We ran r2SCAN meta-GGA on vacancy-assisted Sn migration in hexagonal CMo (P6̄m2, no. 187) (C-site species + V_C pair, chemical-potential range cut off by elemental precipitation or spontaneous vacancies, stability against other compounds not imposed) (remark: this method missed its lab check; an upper bound; diffusion in real samples may be far faster) and found that its activation energy of diffusion with equilibrium vacancies (Mo-rich) is 4.30 eV and its activation energy of diffusion with equilibrium vacancies (C-rich) is 4.73 eV. We ran optB86b-vdW on r2SCAN geometries on vacancy-assisted Hf migration in hexagonal Ti (P6₃/mmc, no. 194) (occupying the Ti lattice site, associated with a missing Ti atom) (remark: the same calculation in r2SCAN missed its lab check on differences between solutes; a structure wasn't relaxed in its final electronic state) and found that its activation energy of diffusion with equilibrium vacancies is 2.61 eV and its activation energy of diffusion at a fixed vacancy concentration is 0.43 eV. We ran PBEsol on r2SCAN geometries on In migration by the vacancy mechanism in Ni2Si (Pnma) (on Ni's site, paired with a vacancy of Ni, axes b < a < c, rich limits set by the pure elements or spontaneous vacancies, ignoring other compounds) (remark: the same calculation in r2SCAN missed its lab check; diffusion in real samples may be far faster) and found that its activation energy of diffusion with equilibrium vacancies (Ni-rich) is 2.37 eV and its activation energy of diffusion with equilibrium vacancies (Si-rich) is 1.43 eV. When vacancy-assisted Ge migration in hexagonal NV (P6̄m2, no. 187) (N-site species + V_N pair, chemical-potential range cut off by elemental precipitation or spontaneous vacancies, stability against other compounds not imposed) is calculated with RPBE on r2SCAN geometries (remark: the same calculation in r2SCAN missed its lab check; a structure wasn't relaxed in its final electronic state; diffusion in real samples may be far faster), the activation energy of diffusion with equilibrium vacancies (V-rich) is 3.93 eV and the activation energy of diffusion with equilibrium vacancies (N-rich) is 5.88 eV. When vacancy-assisted Au migration in cubic NiSi₂ (Fm3̄m, no. 225) (Si-site species + V_Si pair, chemical-potential range cut off by elemental precipitation or spontaneous vacancies, stability against other compounds not imposed) is calculated with r2SCAN meta-GGA (remark: this method missed its lab check; diffusion in real samples may be far faster), the activation energy of diffusion with equilibrium vacancies (Ni-rich) is 1.61 eV and the activation energy of diffusion with equilibrium vacancies (Si-rich) is 1.78 eV. We ran PBEsol on r2SCAN geometries on vacancy-assisted Pd migration in hexagonal B₂Zr (P6/mmm, no. 191) (Zr-site species + V_Zr pair, chemical-potential range cut off by elemental precipitation or spontaneous vacancies, stability against other compounds not imposed) (remark: the same calculation in r2SCAN missed its lab check; may not be converged with the cell's size; diffusion in real samples may be far faster) and found that its activation energy of diffusion with equilibrium vacancies (Zr-rich) is 10.08 eV and its activation energy of diffusion with equilibrium vacancies (B-rich) is 6.84 eV. When vacancy-assisted vanadium migration in hexagonal AlCTi₂ (P6₃/mmc, no. 194) (begun from V on an Al site and an Al vacancy, lowest pair configuration with V relocated to an Ti site) is calculated with PBEsol on r2SCAN geometries (remark: the same calculation in r2SCAN missed its lab check; an upper bound; diffusion in real samples may be far faster), the activation energy of diffusion with equilibrium vacancies (against bulk Al) is 3.88 eV. We ran r2SCAN meta-GGA on vacancy-assisted Sn migration in tetragonal N₂TaTi (I4₁/amd, no. 141) (atomically ordered alloy, impurity substituting for nitrogen and paired with a vacant nitrogen site) (remark: this method missed its lab check; diffusion in real samples may be far faster) and found that its activation energy of diffusion with equilibrium vacancies (against N2) is 3.76 eV. When vacancy-assisted K migration in cubic NZr (Fm3̄m, no. 225) (Zr-site species + V_Zr pair, chemical-potential range cut off by elemental precipitation or spontaneous vacancies, stability against other compounds not imposed) is calculated with RPBE on r2SCAN geometries (remark: the same calculation in r2SCAN missed its lab check; diffusion in real samples may be far faster), the activation energy of diffusion with equilibrium vacancies (Zr-rich) is 5.85 eV and the activation energy of diffusion with equilibrium vacancies (N-rich) is 3.88 eV. When vacancy-assisted Y migration in tetragonal Si₂W (I4/mmm, no. 139) (W-site species + V_W pair, chemical-potential range cut off by elemental precipitation or spontaneous vacancies, stability against other compounds not imposed) is calculated with RPBE on r2SCAN geometries (remark: the same calculation in r2SCAN missed its lab check; may not be converged with the cell's size; an upper bound; diffusion in real samples may be far faster), the activation energy of diffusion with equilibrium vacancies (W-rich) is 8.32 eV and the activation energy of diffusion with equilibrium vacancies (Si-rich) is 7.41 eV. We ran PBEsol on r2SCAN geometries on vacancy-assisted Re migration in tetragonal N₃Nb₄ (I4/mmm, no. 139) (Nb-site species + V_Nb pair, chemical-potential range cut off by elemental precipitation or spontaneous vacancies, stability against other compounds not imposed) (remark: the same calculation in r2SCAN missed its lab check; diffusion in real samples may be far faster) and found that its activation energy of diffusion with equilibrium vacancies (Nb-rich) is 5.67 eV and its activation energy of diffusion with equilibrium vacancies (N-rich) is 3.63 eV. We ran RPBE on r2SCAN geometries on vacancy-assisted Nb migration in cubic RuTi (Pm3̄m, no. 221) (Ti-site species + V_Ti pair, chemical-potential range cut off by elemental precipitation or spontaneous vacancies, stability against other compounds not imposed) (remark: the same calculation in r2SCAN missed its lab check; diffusion in real samples may be far faster) and found that its activation energy of diffusion with equilibrium vacancies (Ru-rich) is 4.57 eV and its activation energy of diffusion with equilibrium vacancies (Ti-rich) is 6.05 eV. When vacancy-assisted Ir migration in hexagonal NNb (P6̄m2, no. 187) (N-site species + V_N pair, chemical-potential range cut off by elemental precipitation or spontaneous vacancies, stability against other compounds not imposed) is calculated with r2SCAN meta-GGA (remark: this method missed its lab check; diffusion in real samples may be far faster), the activation energy of diffusion with equilibrium vacancies (Nb-rich) is 4.39 eV and the activation energy of diffusion with equilibrium vacancies (N-rich) is 7.05 eV. When vacancy-assisted Rh migration in tetragonal IrO₂ (P4₂/mnm, no. 136) (Ir-site species + V_Ir pair, chemical-potential range cut off by elemental precipitation or spontaneous vacancies, stability against other compounds not imposed) is calculated with optB86b-vdW on r2SCAN geometries (remark: the same calculation in r2SCAN missed its lab check; diffusion in real samples may be far faster), the activation energy of diffusion with equilibrium vacancies (Ir-rich) is 7.44 eV and the activation energy of diffusion with equilibrium vacancies (O-rich) is 4.60 eV. When vacancy-assisted Mg migration in trigonal NTa₂ (P3̄1m, no. 162) (Ta-site species + V_Ta pair, chemical-potential range cut off by elemental precipitation or spontaneous vacancies, stability against other compounds not imposed) is calculated with PBEsol on r2SCAN geometries (remark: the same calculation in r2SCAN missed its lab check; diffusion in real samples may be far faster), the activation energy of diffusion with equilibrium vacancies (Ta-rich) is 6.58 eV and the activation energy of diffusion with equilibrium vacancies (N-rich) is 5.00 eV. When vacancy-assisted Ca migration in cubic Al₃Sc (Pm3̄m, no. 221) (Al-site species + V_Al pair, chemical-potential range cut off by elemental precipitation or spontaneous vacancies, stability against other compounds not imposed) is calculated with optB86b-vdW on r2SCAN geometries (remark: the same calculation in r2SCAN missed its lab check; diffusion in real samples may be far faster), the activation energy of diffusion with equilibrium vacancies (Al-rich) is 2.31 eV and the activation energy of diffusion with equilibrium vacancies (Sc-rich) is 1.67 eV. We ran PBEsol on r2SCAN geometries on vacancy-assisted Ge migration in hexagonal AlCV₂ (P6₃/mmc, no. 194) (occupying the Al lattice site, associated with a missing Al atom) (remark: the same calculation in r2SCAN missed its lab check; diffusion in real samples may be far faster) and found that its activation energy of diffusion with equilibrium vacancies (against bulk Al) is 3.55 eV. We ran PBEsol on r2SCAN geometries on vacancy-assisted Rh migration in cubic Ni₃Si (Pm3̄m, no. 221) (Ni-site species + V_Ni pair, chemical-potential range cut off by elemental precipitation or spontaneous vacancies, stability against other compounds not imposed) (remark: the same calculation in r2SCAN missed its lab check; an upper bound; diffusion in real samples may be far faster) and found that its activation energy of diffusion with equilibrium vacancies (Ni-rich) is 2.83 eV and its activation energy of diffusion with equilibrium vacancies (Si-rich) is 2.12 eV. We ran PBEsol on r2SCAN geometries on vacancy-assisted Bi migration in cubic Mo₃Si (Pm3̄n, no. 223) (Mo-site species + V_Mo pair, chemical-potential range cut off by elemental precipitation or spontaneous vacancies, stability against other compounds not imposed) (remark: the same calculation in r2SCAN missed its lab check; an upper bound; diffusion in real samples may be far faster) and found that its activation energy of diffusion with equilibrium vacancies (Mo-rich) is 3.80 eV and its activation energy of diffusion with equilibrium vacancies (Si-rich) is 3.30 eV. When vacancy-assisted Ca migration in cubic AlRh (Pm3̄m, no. 221) (Al-site species + V_Al pair, chemical-potential range cut off by elemental precipitation or spontaneous vacancies, stability against other compounds not imposed) is calculated with PBEsol on r2SCAN geometries (remark: the same calculation in r2SCAN missed its lab check; an upper bound; diffusion in real samples may be far faster), the activation energy of diffusion with equilibrium vacancies (Rh-rich) is 2.09 eV and the activation energy of diffusion with equilibrium vacancies (Al-rich) is 4.03 eV. When vacancy-assisted Ir migration in cubic CNb (Fm3̄m, no. 225) (C-site species + V_C pair, chemical-potential range cut off by elemental precipitation or spontaneous vacancies, stability against other compounds not imposed) is calculated with r2SCAN meta-GGA (remark: this method missed its lab check; diffusion in real samples may be far faster), the activation energy of diffusion with equilibrium vacancies (Nb-rich) is 2.73 eV and the activation energy of diffusion with equilibrium vacancies (C-rich) is 2.80 eV. We ran optB86b-vdW on r2SCAN geometries on Os migration by the vacancy mechanism in NbAl3 (I4/mmm) (on Al's site, paired with a vacancy of Al, rich limits set by the pure elements or spontaneous vacancies, ignoring other compounds) (remark: the same calculation in r2SCAN missed its lab check; diffusion in real samples may be far faster) and found that its activation energy of diffusion with equilibrium vacancies (Nb-rich) is 2.71 eV and its activation energy of diffusion with equilibrium vacancies (Al-rich) is 3.27 eV.